[r2SCAN on HSE06 geometries] 4H-SiC in P63mc, Mg on Si's site next to interstitial H, 4H polytype, charge 0, spin 1/2, on the quasi-cubic site of Si, about C1 symmetry, nucleus: C with 4 Si at 1.88 to 1.90 Å, 2.84 Å from the atom with the most spin: spin density integrated over the atom's Voronoi cell = 0.091 electrons
[DD-RSH-CAM] α-quartz germanium oxide, Cr_Ge (remark: less sure for a partly filled d or f shell; the host's gap may be too wide; this method missed its lab check): (2+/+) double donor level above the valence band = 1.23 eV, (2+/+) double donor level below the conduction band = 7.44 eV, (+/0) donor level above the valence band = 2.42 eV, donor ionization energy (+/0) = 6.24 eV, acceptor ionization energy (0/−) = 5.66 eV, (0/−) acceptor level below the conduction band = 3.01 eV
[r2SCAN+rVV10] orthorhombic (Pca2_1) HfO2(001) ferroelectric capacitor with Mo(110) electrodes at zero bias, 4 cation planes thick, bcc Mo strained to fit the film, abrupt single-domain model, polarization counted from cubic fluorite, planes counted from the interface that the polarization points away from (remark: not checked against measurements): average Bader charge of the cations in cation plane 1 = 2.45 e, average Bader charge of the cations in cation plane 2 = 2.66 e, average Bader charge of the cations in cation plane 3 = 2.65 e, average Bader charge of the cations in cation plane 4 = 2.28 e
[DLPNO-CCSD(T)/CBS//B3LYP-D4 plus ωB97M-V/SMD solvation with no outer waters] the aqueous equilibrium [Sc(H2O)7]³⁺ + H2PO4⁻ ⇌ [Sc(H2PO4)(H2O)5]²⁺ + 2 H2O, ligand, in any protonation state: phosphate (remark: the same calculation in ωB97M-V/SMD missed its lab check; the method's mean absolute error on like measurements is 9.5 log units): base-10 logarithm of the binding constant K at 25 °C = 12.0
[PBEsol on HSE06 geometries] diamond cubic Si in Fd-3m, Al on Si's site next to interstitial Co, charge 0, spin 1, about C3v symmetry, nucleus: Al with 4 Si at 2.38 to 2.47 Å and 1 Co at 2.42 Å, part of the defect, 2.42 Å from the atom with the most spin: e²qQ/h of ²⁷Al = -12.2 MHz, spin density integrated over the atom's Voronoi cell = 0.102 electrons
[transition-state theory on r2SCAN+rVV10] clean TiN(100) surface, reaction MoOF4 → MoOF3* + F* at a full inhibitor layer of acetylacetone (enol) (bound by Hacac → C5H7O2* + ½ H2; 3.4 per nm²), less one molecule per cell,, 1.78 nm² supercell, gas pressure 10 Pa (remark: not checked against measurements; with estimated vibrations): activation energy of the reaction from the adsorbed state, from the local Arrhenius slope at 400 °C = 0.15 eV, log10(A / s⁻¹) for the reaction from the adsorbed state at 400 °C = 13.2, log10(k/s⁻¹) from the adsorbed state at 400 °C = 12.1, common logarithm of the rate coefficient for the reverse process (per second) at 400 °C = -1.3
[HSE06 on r2SCAN geometries] amorphous In-Ga-Zn oxide (In:Ga:Zn = 3:1:2), In atom (bonded to 6 O; 2.45 Å from the defect) at interstitial H (charge -1; as a hydroxyl; nearest metals Zn at 2.2 Å, In at 2.5 Å, In at 2.7 Å, Ga at 3.3 Å and Ga at 3.3 Å) (remark: such values missed their lab check, which had only other elements; a learned potential made the glass; the structure isn't a minimum in HSE06; it may ionize in a larger cell; metals trap two of the electrons, and in HSE06 such forms are almost never as stable as charge +1; includes a lasting rearrangement of the glass): nuclear quadrupole interaction constant C_Q(¹¹⁵In) = 311 MHz
[ωB97X-D3(BJ)] gaseous [(AlMe2Cl)2]⁺, doublet, cation of: chlorodimethylaluminium dimer: energy of zero-point vibrations = 3.977 eV